Relaxed structures from a DFT study of these cases:
- a 2-atom Pt cluster on θ-TaN(0001), with a full layer of NH in the places of the next N
- a single Pt adatom on θ-TaN(0001), with a full layer of NH in the places of the next N
- a 3-atom Pt cluster on θ-TaN(0001), with a full layer of NH in the places of the next N
- a 4-atom Pt cluster on θ-TaN(0001), with a full layer of NH in the places of the next N
- a 5-atom Pt cluster on θ-TaN(0001), with a full layer of NH in the places of the next N
- a 6-atom Pt cluster on θ-TaN(0001), with a full layer of NH in the places of the next N

They can include metastable forms and reference structures, such as a clean host or a free molecule. Learned potentials proposed many of the starting structures, and made any amorphous part.

A slab (H12N48Pt2Ta48, net moment 0.4 μB), relaxed in RPBE with the first 36 atoms held:
110
Lattice="10.1499 0 0 -5.0749 8.79 0 0 0 29.4" pbc="T T F"
Ta 0 0 2
Ta 5.075 0 2
Ta 2.537 1.465 2
Ta 7.612 1.465 2
Ta 0 2.93 2
Ta 5.075 2.93 2
Ta -2.538 4.395 2
Ta 2.537 4.395 2
Ta 0 5.86 2
Ta 5.075 5.86 2
Ta -2.538 7.325 2
Ta 2.537 7.325 2
N 3.383 0 3.44
N 8.458 0 3.44
N 0.846 1.465 3.44
N 5.921 1.465 3.44
N -1.692 2.93 3.44
N 3.383 2.93 3.44
N 0.846 4.395 3.44
N 5.921 4.395 3.44
N -1.692 5.86 3.44
N 3.383 5.86 3.44
N -4.229 7.325 3.44
N 0.846 7.325 3.44
Ta 0 0 4.88
Ta 5.075 0 4.88
Ta 2.537 1.465 4.88
Ta 7.612 1.465 4.88
Ta 0 2.93 4.88
Ta 5.075 2.93 4.88
Ta -2.538 4.395 4.88
Ta 2.537 4.395 4.88
Ta 0 5.86 4.88
Ta 5.075 5.86 4.88
Ta -2.538 7.325 4.88
Ta 2.537 7.325 4.88
N 3.382 0 6.336
N 0.847 1.464 6.337
N 5.921 1.465 6.335
N -1.692 2.93 6.335
N 3.382 2.93 6.336
N 0.846 4.396 6.336
N 5.92 4.395 6.336
N -1.692 5.861 6.336
N 3.382 5.86 6.335
N -4.229 7.326 6.335
N 0.846 7.324 6.337
N 3.384 8.789 6.337
Ta 0 0.003 7.813
Ta 5.075 0.001 7.812
Ta 2.541 1.467 7.814
Ta 7.612 1.464 7.814
Ta -0.001 2.93 7.813
Ta 5.077 2.931 7.813
Ta 2.538 4.396 7.814
Ta 7.611 4.394 7.813
Ta -0.004 5.858 7.814
Ta 5.073 5.863 7.814
Ta -2.539 7.325 7.814
Ta 2.535 7.326 7.813
N 3.394 0.001 9.241
N 0.851 1.476 9.242
N 5.933 1.462 9.245
N 3.393 2.933 9.242
N 8.454 2.918 9.245
N 0.839 4.386 9.241
N 5.922 4.392 9.238
N -1.699 5.852 9.242
N 3.376 5.865 9.239
N -4.231 7.334 9.239
N 0.833 7.326 9.242
N 8.452 0.011 9.256
Ta 0.009 0.018 10.726
Ta 2.557 1.469 10.736
Ta 0.014 2.922 10.723
Ta 5.079 2.936 10.729
Ta 2.536 4.395 10.725
Ta 7.605 4.394 10.729
Ta -0.013 5.845 10.736
Ta 5.07 5.868 10.726
Ta -2.537 7.327 10.725
Ta 2.517 7.326 10.726
Ta 0 8.774 10.723
Ta 7.617 1.456 10.752
N 3.383 0.001 11.996
N 0.858 1.461 11.99
N 3.373 2.944 11.985
N 0.845 4.396 11.996
N 5.899 4.432 11.963
N -1.699 5.876 11.985
N 3.379 5.855 11.977
N -4.223 7.326 11.977
N 0.843 7.313 11.99
N 3.423 8.721 11.973
N 5.942 1.571 12.107
N 8.356 2.964 12.107
H 5.359 0.951 12.704
H -0.968 3.158 12.706
H 0.862 1.443 13.008
H 3.409 2.961 13.003
H 0.915 4.407 13.012
H 5.939 4.362 12.98
H -1.731 5.853 13.003
H 3.391 5.867 12.995
H 0.857 7.301 13.008
H 5.911 7.322 12.995
H -1.738 8.736 13.012
H 3.423 8.722 12.995
Pt 7.287 2.025 13.716
Pt 7.234 2.105 16.062

A slab (H12N48Pt3Ta48, net moment 2.6 μB), relaxed in PBEsol with the first 36 atoms held:
111
Lattice="10.1499 0 0 -5.0749 8.79 0 0 0 29.4" pbc="T T F"
Ta 0 0 2
Ta 5.075 0 2
Ta 2.537 1.465 2
Ta 7.612 1.465 2
Ta 0 2.93 2
Ta 5.075 2.93 2
Ta -2.538 4.395 2
Ta 2.537 4.395 2
Ta 0 5.86 2
Ta 5.075 5.86 2
Ta -2.538 7.325 2
Ta 2.537 7.325 2
N 3.383 0 3.44
N 8.458 0 3.44
N 0.846 1.465 3.44
N 5.921 1.465 3.44
N -1.692 2.93 3.44
N 3.383 2.93 3.44
N 0.846 4.395 3.44
N 5.921 4.395 3.44
N -1.692 5.86 3.44
N 3.383 5.86 3.44
N -4.229 7.325 3.44
N 0.846 7.325 3.44
Ta 0 0 4.88
Ta 5.075 0 4.88
Ta 2.537 1.465 4.88
Ta 7.612 1.465 4.88
Ta 0 2.93 4.88
Ta 5.075 2.93 4.88
Ta -2.538 4.395 4.88
Ta 2.537 4.395 4.88
Ta 0 5.86 4.88
Ta 5.075 5.86 4.88
Ta -2.538 7.325 4.88
Ta 2.537 7.325 4.88
N 3.384 0.001 6.31
N 8.459 0 6.309
N 0.847 1.466 6.31
N 5.921 1.463 6.31
N -1.69 2.928 6.308
N 3.381 2.929 6.31
N 0.845 4.396 6.309
N 5.919 4.393 6.306
N -1.691 5.861 6.307
N 3.38 5.86 6.308
N -4.229 7.327 6.307
N 0.845 7.327 6.31
Ta -2.537 4.394 7.749
Ta 5.074 5.86 7.749
Ta 0.002 0.002 7.758
Ta 5.074 0.001 7.762
Ta 2.538 1.465 7.762
Ta 7.613 1.464 7.76
Ta 0.002 2.93 7.758
Ta 5.073 2.928 7.757
Ta 2.536 4.395 7.76
Ta 0 5.862 7.758
Ta -2.537 7.327 7.758
Ta 2.537 7.327 7.758
N -1.692 2.929 9.147
N 5.919 4.392 9.137
N -1.694 5.86 9.147
N 3.382 5.86 9.146
N -4.228 7.323 9.147
N 8.461 0.002 9.159
N 0.846 1.466 9.158
N 5.925 1.469 9.16
N 3.384 2.936 9.16
N 0.846 4.398 9.159
N 0.846 7.326 9.158
N -1.695 8.785 9.161
Ta 0.009 0.004 10.613
Ta 5.073 -0.001 10.621
Ta 2.538 1.463 10.621
Ta 7.618 1.471 10.633
Ta -0.003 2.934 10.62
Ta 5.072 2.926 10.619
Ta 2.54 4.403 10.633
Ta 7.606 4.39 10.589
Ta -0.001 5.87 10.613
Ta 5.074 5.852 10.589
Ta -2.54 7.322 10.628
Ta 2.542 7.325 10.62
N 3.385 0.002 11.843
N 0.848 1.467 11.84
N 5.919 1.457 11.845
N -1.684 2.937 11.826
N 3.377 2.925 11.845
N 0.83 4.397 11.842
N 5.92 4.393 11.795
N -1.69 5.837 11.818
N 3.385 5.87 11.825
N 0.845 7.328 11.841
N 5.9 7.315 11.818
N 3.393 8.778 11.842
H 0.808 1.453 12.861
H 5.944 1.495 12.866
H 3.397 2.965 12.866
H -1.734 3.145 12.876
H 0.764 4.415 12.866
H 5.994 4.522 12.855
H -1.722 5.66 12.854
H 3.591 5.93 12.876
H 5.763 7.198 12.854
H 0.854 7.286 12.861
H -1.721 8.739 12.863
H 3.442 8.729 12.866
Pt -1.628 4.218 14.745
Pt 6.466 5.345 14.704
Pt 4.456 6.554 14.743

A slab (H12N48Pt3Ta48, net moment 2.8 μB), relaxed in PBEsol with the first 36 atoms held:
111
Lattice="10.1499 0 0 -5.0749 8.79 0 0 0 29.4" pbc="T T F"
Ta 0 0 2
Ta 5.075 0 2
Ta 2.537 1.465 2
Ta 7.612 1.465 2
Ta 0 2.93 2
Ta 5.075 2.93 2
Ta -2.538 4.395 2
Ta 2.537 4.395 2
Ta 0 5.86 2
Ta 5.075 5.86 2
Ta -2.538 7.325 2
Ta 2.537 7.325 2
N 3.383 0 3.44
N 8.458 0 3.44
N 0.846 1.465 3.44
N 5.921 1.465 3.44
N -1.692 2.93 3.44
N 3.383 2.93 3.44
N 0.846 4.395 3.44
N 5.921 4.395 3.44
N -1.692 5.86 3.44
N 3.383 5.86 3.44
N -4.229 7.325 3.44
N 0.846 7.325 3.44
Ta 0 0 4.88
Ta 5.075 0 4.88
Ta 2.537 1.465 4.88
Ta 7.612 1.465 4.88
Ta 0 2.93 4.88
Ta 5.075 2.93 4.88
Ta -2.538 4.395 4.88
Ta 2.537 4.395 4.88
Ta 0 5.86 4.88
Ta 5.075 5.86 4.88
Ta -2.538 7.325 4.88
Ta 2.537 7.325 4.88
N 8.458 0.001 6.31
N 0.845 1.462 6.307
N 5.921 1.466 6.31
N 3.385 2.929 6.307
N 8.455 2.929 6.309
N 0.846 4.394 6.305
N 5.92 4.396 6.31
N -1.695 5.86 6.307
N 3.385 5.862 6.309
N 0.847 7.327 6.307
N 5.92 7.325 6.31
N -1.691 8.788 6.308
Ta 0 5.86 7.748
Ta 5.076 0.001 7.758
Ta 10.148 -0.001 7.761
Ta 2.538 1.463 7.754
Ta 7.611 1.466 7.763
Ta -0.002 2.928 7.751
Ta 5.076 2.931 7.761
Ta 2.539 4.395 7.751
Ta 7.61 4.395 7.76
Ta 5.075 5.861 7.763
Ta -2.539 7.325 7.758
Ta 2.538 7.327 7.76
N 0.846 1.466 9.146
N 3.382 2.93 9.146
N 0.848 4.391 9.134
N -1.69 5.86 9.146
N 0.845 7.324 9.146
N 8.457 0.001 9.163
N 5.918 1.467 9.162
N -1.692 2.934 9.156
N 5.92 4.396 9.163
N 3.38 5.862 9.156
N -4.23 7.328 9.162
N -1.69 8.787 9.154
Ta -0.004 0.008 10.632
Ta 2.538 1.464 10.606
Ta 7.606 1.467 10.623
Ta -0.002 2.924 10.601
Ta 5.07 2.937 10.632
Ta -2.535 4.402 10.627
Ta 2.543 4.393 10.601
Ta 0.004 5.852 10.59
Ta 5.076 5.867 10.623
Ta -2.537 7.319 10.619
Ta 2.53 7.327 10.627
Ta 0.005 8.786 10.619
N 8.456 0.001 11.847
N 0.864 1.467 11.826
N 5.918 1.464 11.847
N -1.687 2.928 11.838
N 3.373 2.915 11.826
N 0.851 4.385 11.776
N 5.921 4.398 11.847
N -1.681 5.864 11.826
N 3.382 5.855 11.838
N -4.227 7.327 11.847
N 0.837 7.318 11.826
N -1.687 8.781 11.837
H 3.38 0.005 12.862
H 5.893 1.442 12.868
H 0.989 1.643 12.869
H 3.158 2.895 12.869
H -1.591 2.962 12.857
H 0.842 4.401 12.852
H 5.935 4.387 12.868
H 3.305 5.788 12.857
H -1.484 5.928 12.869
H 0.682 7.179 12.869
H -4.196 7.337 12.868
H 3.383 8.774 12.868
Pt 1.951 2.482 14.692
Pt -0.4 6.547 14.722
Pt 0.775 4.515 14.833

A slab (H12N48Pt3Ta48), relaxed in PBEsol with the first 36 atoms held:
111
Lattice="10.1499 0 0 -5.0749 8.79 0 0 0 29.4" pbc="T T F"
Ta 0 0 2
Ta 5.075 0 2
Ta 2.537 1.465 2
Ta 7.612 1.465 2
Ta 0 2.93 2
Ta 5.075 2.93 2
Ta -2.538 4.395 2
Ta 2.537 4.395 2
Ta 0 5.86 2
Ta 5.075 5.86 2
Ta -2.538 7.325 2
Ta 2.537 7.325 2
N 3.383 0 3.44
N 8.458 0 3.44
N 0.846 1.465 3.44
N 5.921 1.465 3.44
N -1.692 2.93 3.44
N 3.383 2.93 3.44
N 0.846 4.395 3.44
N 5.921 4.395 3.44
N -1.692 5.86 3.44
N 3.383 5.86 3.44
N -4.229 7.325 3.44
N 0.846 7.325 3.44
Ta 0 0 4.88
Ta 5.075 0 4.88
Ta 2.537 1.465 4.88
Ta 7.612 1.465 4.88
Ta 0 2.93 4.88
Ta 5.075 2.93 4.88
Ta -2.538 4.395 4.88
Ta 2.537 4.395 4.88
Ta 0 5.86 4.88
Ta 5.075 5.86 4.88
Ta -2.538 7.325 4.88
Ta 2.537 7.325 4.88
N 3.383 0 6.308
N 8.459 0.001 6.31
N 0.844 1.464 6.308
N 5.921 1.466 6.31
N -1.692 2.93 6.308
N 3.384 2.931 6.31
N 0.846 4.394 6.309
N 5.92 4.395 6.308
N -1.692 5.86 6.308
N 3.383 5.859 6.308
N 0.846 7.325 6.308
N 5.92 7.325 6.309
Ta 5.075 0.001 7.757
Ta 2.537 1.464 7.756
Ta 7.612 1.461 7.757
Ta -0.001 2.93 7.757
Ta 5.071 2.928 7.757
Ta 2.534 4.397 7.758
Ta 7.61 4.392 7.757
Ta -0.002 5.861 7.756
Ta 5.075 5.859 7.757
Ta -2.536 7.324 7.756
Ta 2.537 7.324 7.756
Ta -5.072 8.788 7.758
N 3.399 0.004 9.166
N 0.855 1.464 9.157
N 5.912 1.45 9.172
N 3.37 2.929 9.158
N 8.457 2.924 9.155
N 0.84 4.401 9.156
N 5.916 4.391 9.155
N -1.691 5.861 9.155
N 3.377 5.867 9.157
N -4.221 7.323 9.156
N 0.841 7.341 9.166
N 3.389 8.779 9.158
Ta 5.079 0.007 10.648
Ta 7.624 1.45 10.609
Ta 2.534 1.479 10.609
Ta -0.001 2.93 10.612
Ta 5.056 2.932 10.608
Ta 2.527 4.403 10.624
Ta 7.611 4.394 10.616
Ta -0.006 5.857 10.609
Ta 5.075 5.86 10.612
Ta -2.537 7.319 10.609
Ta 2.551 7.329 10.609
Ta -5.063 8.785 10.624
N 5.975 1.56 11.827
N -1.685 2.929 11.839
N 0.839 4.383 11.845
N 5.917 4.401 11.839
N -1.704 5.839 11.83
N 5.913 7.313 11.845
N 8.462 0.005 11.851
N 0.843 1.463 11.854
N 3.386 2.936 11.851
N 3.383 5.857 11.854
N 0.783 7.278 11.941
N -1.701 8.712 11.941
H 2.79 0.49 12.596
H 1.568 7.058 12.595
H -1.643 5.945 12.847
H 8.405 0.041 12.873
H 0.797 1.518 12.873
H 5.972 1.554 12.857
H 3.445 2.905 12.873
H 8.437 2.921 12.859
H 0.806 4.411 12.865
H 5.923 4.372 12.859
H 3.453 5.844 12.873
H -4.196 7.299 12.865
Pt -0.255 8.349 13.427
Pt 4.073 0.692 15.491
Pt 1.098 8.271 15.492

A slab (H12N48Pt3Ta48), relaxed in PBEsol with the first 36 atoms held:
111
Lattice="10.1499 0 0 -5.0749 8.79 0 0 0 29.4" pbc="T T F"
Ta 0 0 2
Ta 5.075 0 2
Ta 2.537 1.465 2
Ta 7.612 1.465 2
Ta 0 2.93 2
Ta 5.075 2.93 2
Ta -2.538 4.395 2
Ta 2.537 4.395 2
Ta 0 5.86 2
Ta 5.075 5.86 2
Ta -2.538 7.325 2
Ta 2.537 7.325 2
N 3.383 0 3.44
N 8.458 0 3.44
N 0.846 1.465 3.44
N 5.921 1.465 3.44
N -1.692 2.93 3.44
N 3.383 2.93 3.44
N 0.846 4.395 3.44
N 5.921 4.395 3.44
N -1.692 5.86 3.44
N 3.383 5.86 3.44
N -4.229 7.325 3.44
N 0.846 7.325 3.44
Ta 0 0 4.88
Ta 5.075 0 4.88
Ta 2.537 1.465 4.88
Ta 7.612 1.465 4.88
Ta 0 2.93 4.88
Ta 5.075 2.93 4.88
Ta -2.538 4.395 4.88
Ta 2.537 4.395 4.88
Ta 0 5.86 4.88
Ta 5.075 5.86 4.88
Ta -2.538 7.325 4.88
Ta 2.537 7.325 4.88
N 3.383 -0.001 6.309
N 8.458 0 6.308
N 0.845 1.465 6.309
N 5.921 1.464 6.309
N 3.383 2.93 6.308
N 8.457 2.93 6.309
N 0.845 4.395 6.308
N 5.921 4.396 6.31
N -1.693 5.86 6.309
N 3.384 5.861 6.31
N -4.229 7.325 6.308
N 0.846 7.326 6.31
Ta 5.071 0.002 7.758
Ta 2.536 1.467 7.757
Ta 7.613 1.464 7.757
Ta 0.002 2.929 7.757
Ta 5.074 2.929 7.756
Ta -2.534 4.393 7.758
Ta 2.538 4.396 7.757
Ta -0.001 5.859 7.756
Ta 5.075 5.856 7.757
Ta -2.539 7.325 7.757
Ta 2.534 7.323 7.757
Ta 5.073 8.787 7.758
N 3.377 0.006 9.157
N 0.846 1.466 9.156
N 5.915 1.472 9.157
N -1.684 2.928 9.157
N 3.379 2.946 9.166
N 0.862 4.399 9.166
N 5.926 4.383 9.158
N 3.375 5.846 9.172
N -1.683 5.859 9.157
N 0.833 7.323 9.158
N 5.919 7.319 9.155
N 3.378 8.786 9.155
Ta 5.064 0.008 10.624
Ta 10.149 -0.001 10.617
Ta 2.532 1.463 10.61
Ta 7.613 1.464 10.612
Ta 0 2.924 10.61
Ta 5.089 2.933 10.61
Ta -2.525 4.39 10.624
Ta 2.542 4.402 10.648
Ta 5.087 5.843 10.609
Ta -0.004 5.874 10.61
Ta -2.539 7.325 10.613
Ta 2.517 7.327 10.609
N 8.454 0.005 11.839
N 0.834 1.444 11.831
N 8.45 2.918 11.845
N 3.438 5.956 11.825
N -4.223 7.324 11.839
N -1.698 8.777 11.845
N 5.92 1.461 11.855
N 3.319 2.884 11.942
N 0.838 4.316 11.942
N 5.925 4.4 11.851
N -1.696 5.858 11.855
N 0.848 7.332 11.851
H 4.116 2.675 12.586
H 0.259 4.9 12.588
H 0.893 1.548 12.848
H 3.344 0.016 12.865
H 5.99 1.45 12.874
H -1.659 2.904 12.865
H 5.869 4.438 12.873
H -1.74 5.913 12.874
H 3.437 5.953 12.856
H 0.908 7.302 12.873
H 5.899 7.315 12.859
H 3.385 8.766 12.859
Pt 2.283 3.955 13.426
Pt 3.631 3.864 15.493
Pt 1.53 5.075 15.494

A slab (H12N48Pt3Ta48), relaxed in PBEsol with the first 36 atoms held:
111
Lattice="10.1499 0 0 -5.0749 8.79 0 0 0 29.4" pbc="T T F"
Ta 0 0 2
Ta 5.075 0 2
Ta 2.537 1.465 2
Ta 7.612 1.465 2
Ta 0 2.93 2
Ta 5.075 2.93 2
Ta -2.538 4.395 2
Ta 2.537 4.395 2
Ta 0 5.86 2
Ta 5.075 5.86 2
Ta -2.538 7.325 2
Ta 2.537 7.325 2
N 3.383 0 3.44
N 8.458 0 3.44
N 0.846 1.465 3.44
N 5.921 1.465 3.44
N -1.692 2.93 3.44
N 3.383 2.93 3.44
N 0.846 4.395 3.44
N 5.921 4.395 3.44
N -1.692 5.86 3.44
N 3.383 5.86 3.44
N -4.229 7.325 3.44
N 0.846 7.325 3.44
Ta 0 0 4.88
Ta 5.075 0 4.88
Ta 2.537 1.465 4.88
Ta 7.612 1.465 4.88
Ta 0 2.93 4.88
Ta 5.075 2.93 4.88
Ta -2.538 4.395 4.88
Ta 2.537 4.395 4.88
Ta 0 5.86 4.88
Ta 5.075 5.86 4.88
Ta -2.538 7.325 4.88
Ta 2.537 7.325 4.88
N 8.457 0.001 6.308
N 0.845 1.464 6.308
N 5.919 1.465 6.31
N 3.385 2.929 6.306
N 8.456 2.93 6.309
N 0.844 4.396 6.306
N 5.921 4.394 6.31
N -1.691 5.859 6.31
N 3.385 5.863 6.307
N -4.228 7.324 6.308
N 0.845 7.326 6.31
N -1.691 8.789 6.309
Ta 2.538 4.396 7.743
Ta 5.073 0.001 7.763
Ta 2.537 1.467 7.755
Ta 7.609 1.467 7.761
Ta 0.002 2.93 7.754
Ta 5.076 2.93 7.76
Ta -2.536 4.394 7.763
Ta 0 5.861 7.758
Ta 5.076 5.857 7.757
Ta -2.534 7.324 7.761
Ta 2.534 7.326 7.756
Ta 5.074 8.789 7.755
N 3.374 2.926 9.127
N 0.848 4.384 9.125
N 3.383 5.861 9.149
N 3.378 0.009 9.163
N 8.452 0 9.155
N 0.848 1.468 9.153
N 5.915 1.471 9.165
N -1.681 2.93 9.163
N 5.923 4.388 9.164
N -1.685 5.857 9.164
N 0.838 7.324 9.162
N 5.923 7.319 9.155
Ta 5.066 0.004 10.623
Ta 2.53 1.486 10.622
Ta 7.61 1.47 10.619
Ta 0.025 2.933 10.62
Ta 5.062 2.929 10.646
Ta -2.53 4.389 10.622
Ta 2.541 4.401 10.621
Ta 0.005 5.851 10.642
Ta 5.088 5.854 10.607
Ta -2.534 7.324 10.618
Ta 2.525 7.336 10.608
Ta 5.063 8.768 10.601
N 8.459 0 11.836
N 0.808 1.398 11.819
N 5.922 1.463 11.847
N 8.461 2.921 11.842
N 3.398 2.964 11.825
N 0.859 4.431 11.816
N 5.93 4.412 11.849
N -1.694 5.86 11.846
N 3.422 5.93 11.811
N -4.229 7.324 11.836
N 0.854 7.34 11.849
N -1.701 8.785 11.842
H 0.817 1.423 12.843
H 3.37 5.845 12.832
H 3.349 0.064 12.862
H 5.899 1.496 12.868
H -1.602 2.942 12.862
H 5.895 4.406 12.87
H -1.639 5.85 12.867
H 0.864 7.291 12.871
H 5.91 7.33 12.857
H 3.394 8.784 12.856
Pt 2.085 3.647 13.216
H 0.142 5.466 15.104
H 3.64 1.544 15.172
Pt 0.843 4.09 15.31
Pt 3.119 2.991 15.366

A slab (H12N48Pt3Ta48), relaxed in PBEsol with the first 36 atoms held:
111
Lattice="10.1499 0 0 -5.0749 8.79 0 0 0 29.4" pbc="T T F"
Ta 0 0 2
Ta 5.075 0 2
Ta 2.537 1.465 2
Ta 7.612 1.465 2
Ta 0 2.93 2
Ta 5.075 2.93 2
Ta -2.538 4.395 2
Ta 2.537 4.395 2
Ta 0 5.86 2
Ta 5.075 5.86 2
Ta -2.538 7.325 2
Ta 2.537 7.325 2
N 3.383 0 3.44
N 8.458 0 3.44
N 0.846 1.465 3.44
N 5.921 1.465 3.44
N -1.692 2.93 3.44
N 3.383 2.93 3.44
N 0.846 4.395 3.44
N 5.921 4.395 3.44
N -1.692 5.86 3.44
N 3.383 5.86 3.44
N -4.229 7.325 3.44
N 0.846 7.325 3.44
Ta 0 0 4.88
Ta 5.075 0 4.88
Ta 2.537 1.465 4.88
Ta 7.612 1.465 4.88
Ta 0 2.93 4.88
Ta 5.075 2.93 4.88
Ta -2.538 4.395 4.88
Ta 2.537 4.395 4.88
Ta 0 5.86 4.88
Ta 5.075 5.86 4.88
Ta -2.538 7.325 4.88
Ta 2.537 7.325 4.88
N 3.383 0.001 6.307
N 0.847 1.464 6.308
N 5.92 1.465 6.309
N -1.692 2.93 6.306
N 3.383 2.931 6.307
N 0.847 4.396 6.308
N 5.919 4.395 6.308
N -1.692 5.861 6.307
N 3.383 5.86 6.31
N -4.229 7.325 6.308
N 0.847 7.325 6.311
N 3.383 8.788 6.31
Ta 0 0.002 7.755
Ta 5.077 0.001 7.758
Ta 2.54 1.467 7.757
Ta 7.613 1.464 7.754
Ta 0.001 2.929 7.753
Ta 5.076 2.932 7.759
Ta 2.537 4.397 7.759
Ta 7.611 4.393 7.753
Ta -0.001 5.859 7.758
Ta 5.073 5.864 7.758
Ta -2.536 7.326 7.756
Ta 2.536 7.328 7.764
N 8.446 0.01 9.149
N 0.846 1.468 9.149
N 8.451 2.917 9.14
N 3.393 0.003 9.157
N 5.936 1.467 9.167
N 3.389 2.935 9.159
N 0.837 4.389 9.157
N 5.918 4.398 9.157
N -1.692 5.856 9.151
N 3.376 5.872 9.165
N -4.227 7.33 9.153
N 0.85 7.327 9.162
Ta 0.02 0.019 10.615
Ta 5.075 0.002 10.606
Ta 2.553 1.473 10.617
Ta -0.019 2.921 10.614
Ta 5.081 2.936 10.617
Ta 2.527 4.386 10.613
Ta 7.614 4.388 10.613
Ta -0.014 5.846 10.609
Ta 5.078 5.869 10.609
Ta -2.534 7.335 10.614
Ta 7.621 1.446 10.654
Ta 2.519 7.316 10.679
N 3.385 0.005 11.841
N 0.868 1.466 11.835
N 3.383 2.932 11.844
N -1.675 2.991 11.807
N 0.847 4.393 11.837
N 5.896 4.41 11.836
N 3.421 5.785 11.832
N -1.705 5.878 11.83
N -4.217 7.306 11.838
N 0.762 7.301 11.835
N 3.489 8.686 11.806
N 5.895 1.493 11.897
H -1.714 5.834 12.85
H 5.642 1.249 12.876
H 0.79 1.427 12.854
H 3.398 2.947 12.864
H 0.809 4.358 12.856
H 5.9 4.411 12.858
H 3.418 5.852 12.855
H 0.842 7.337 12.862
H 5.854 7.329 12.857
H -1.682 8.773 12.862
Pt 7.668 2.183 13.434
Pt 2.858 8.419 13.629
H -1.272 2.518 14.334
H 2.917 6.977 14.275
Pt 7.038 0.931 15.507

A slab (H12N48Pt3Ta48), relaxed in PBEsol with the first 36 atoms held:
111
Lattice="10.1499 0 0 -5.0749 8.79 0 0 0 29.4" pbc="T T F"
Ta 0 0 2
Ta 5.075 0 2
Ta 2.537 1.465 2
Ta 7.612 1.465 2
Ta 0 2.93 2
Ta 5.075 2.93 2
Ta -2.538 4.395 2
Ta 2.537 4.395 2
Ta 0 5.86 2
Ta 5.075 5.86 2
Ta -2.538 7.325 2
Ta 2.537 7.325 2
N 3.383 0 3.44
N 8.458 0 3.44
N 0.846 1.465 3.44
N 5.921 1.465 3.44
N -1.692 2.93 3.44
N 3.383 2.93 3.44
N 0.846 4.395 3.44
N 5.921 4.395 3.44
N -1.692 5.86 3.44
N 3.383 5.86 3.44
N -4.229 7.325 3.44
N 0.846 7.325 3.44
Ta 0 0 4.88
Ta 5.075 0 4.88
Ta 2.537 1.465 4.88
Ta 7.612 1.465 4.88
Ta 0 2.93 4.88
Ta 5.075 2.93 4.88
Ta -2.538 4.395 4.88
Ta 2.537 4.395 4.88
Ta 0 5.86 4.88
Ta 5.075 5.86 4.88
Ta -2.538 7.325 4.88
Ta 2.537 7.325 4.88
N 3.382 0 6.309
N 8.459 0 6.31
N 0.845 1.465 6.311
N 5.92 1.466 6.308
N -1.692 2.93 6.308
N 3.382 2.929 6.307
N 0.845 4.394 6.308
N 5.92 4.395 6.307
N -1.692 5.86 6.307
N 3.383 5.86 6.311
N -4.23 7.326 6.312
N 0.846 7.325 6.308
Ta 5.077 0 7.755
Ta 2.535 1.463 7.76
Ta 7.612 1.464 7.751
Ta -0.002 2.927 7.758
Ta 5.073 2.931 7.755
Ta -2.539 4.396 7.755
Ta 2.535 4.395 7.758
Ta 0.001 5.86 7.754
Ta 5.073 5.861 7.758
Ta -2.537 7.325 7.759
Ta 2.538 7.325 7.759
Ta 5.073 8.787 7.764
N 5.916 1.466 9.145
N 0.86 7.33 9.146
N 3.383 8.773 9.143
N 0.838 1.452 9.169
N -1.694 2.934 9.151
N 3.377 2.927 9.157
N 0.843 4.388 9.155
N 5.916 4.398 9.154
N -1.69 5.863 9.152
N 3.372 5.871 9.161
N -4.23 7.33 9.163
N -1.681 8.788 9.159
Ta 5.082 0 10.616
Ta 2.542 1.461 10.617
Ta 7.592 1.48 10.597
Ta -0.008 2.933 10.614
Ta 5.067 2.937 10.612
Ta 2.526 4.387 10.609
Ta 7.608 4.395 10.614
Ta 0.006 5.86 10.605
Ta 5.079 5.859 10.605
Ta -2.516 7.325 10.614
Ta 2.549 7.322 10.675
Ta -5.059 8.771 10.674
N 3.387 0.005 11.841
N 8.456 0.125 11.773
N 5.916 1.49 11.831
N -1.685 2.944 11.836
N 3.382 2.929 11.84
N 0.846 4.387 11.836
N 5.921 4.392 11.837
N -1.685 5.848 11.832
N 3.42 5.796 11.83
N -4.179 7.264 11.843
N 0.774 7.304 11.824
N 0.871 1.514 11.85
H 5.981 1.424 12.851
H 0.864 1.534 12.874
H 3.38 2.934 12.86
H 8.464 2.871 12.856
H 5.915 4.404 12.857
H 0.841 4.455 12.856
H -1.619 5.875 12.852
H 3.373 5.869 12.854
H 5.918 7.276 12.87
H -1.593 8.767 12.858
Pt 1.522 7.571 13.607
Pt 3.893 8.62 13.582
H 0.188 7 14.209
Pt 2.91 7.806 15.699
H 7.668 0.276 16.511
